Computed values

- Ca2Au2PSb [P3m1], under an applied pressure of 4 GPa: MS2 density of states within about 0.2 eV of the Fermi level 0.091 states/eV per atom
- LuAlTa2O8 [Imm2]: r2SCAN+D3(BJ) hole mass (harmonic mean over directions) 1.721 m_e
- YPdCu4 [R3m]: r2SCAN meta-GGA density 8.317 g/cm³, mean distance to the nearest neighbour 2.582 Å, lattice constant a 4.897 Å, lattice constant c 12.96 Å, mean distance from the Cu site to its first shell of neighbours 2.729 Å
- Sr3ZnO [Pm-3m]: SCAN density of states within about 0.2 eV of the Fermi level 0.911 states/eV per atom
- Li2CaOS [P4/mmm]: DFT (PBEsol) elastic Debye temperature 628.5 K
- Si2TeS3 [Cm]: rVV10 mean electron mass 0.76 electron masses
- LaYGaSi [Amm2]: DFT-LDA energy of formation -0.7 eV per atom
- CsAcSeS [P2/m]: r2SCAN meta-GGA volume 37 Å³ per atom
- cubic Pt3Al, (110) in-plane biaxial strain of +0.8%: HSE06 hybrid DFT density of states within about 0.2 eV of the Fermi level 0.563 states/eV per atom, mean Fermi velocity 4.545 10⁵ m/s, energy relative to the unstrained cell 2.140 meV/atom, mean in-plane stress, positive in tension 3.178 GPa
- Ti3Zn2Ge [P4/mmm]: HSE06 hybrid DFT net moment 0.3 μB per atom
- NaBiTe2 [R-3m]: DFT (PBEsol) (remark: doubtful: it relaxed to a cell whose proportions differ from the given one's by over 8%) calculated band gap 1.0 eV
- Fr2NaInF6 [Fm-3m]: DFT (PBEsol) energy of formation -2.7 eV per atom